[RPA@PBEsol] Al3Co4Si [Im-3m, cubic] (remark: doubtful: it includes the strain energy of another functional's geometry): energy of mixing from CoSi and CoAl in the Pm-3m structure = -3.356 meV/atom
[hybrid DFT (HSE06)] Co4AlSi3 [Im-3m]: energy of mixing from CoSi and CoAl in the Pm-3m structure = -96.93 meV/atom, Poisson's ratio (Hill average) = 0.287, longitudinal speed of sound in a polycrystal = 7.517 km/s, transverse speed of sound in a polycrystal = 4.106 km/s, elastic Debye temperature = 621.0 K